Calculated properties

Crystal	Space group	Theory	Result
YSbI6	R3, rhombohedral	an optimally tuned hybrid (PBE-based)	tuned fraction of short-range exact exchange 39.4 %; Wannier function spread (tuning orbital) 2.37 Å²
baryte (barium sulfate)	-	G0W0 with spin-orbit coupling	calculated band gap 9.61 eV